1. triclinic C6H34B20N2O2 [#2]: DFT-r2SCAN r²SCAN bandgap excluding SOC 3.23 eV
2. cubic Cs3BiO3 [#198]: DFT-r2SCAN r²SCAN bandgap excluding SOC 3.62 eV
3. triclinic Sr2MoO5 [#1]: DFT-r2SCAN r²SCAN bandgap excluding SOC 2.17 eV
4. monoclinic GaTe [#12]: DFT-r2SCAN r²SCAN bandgap excluding SOC 0.18 eV; vs measured: GaTe (monoclinic, C2/m): band gap 1.8 eV (direct)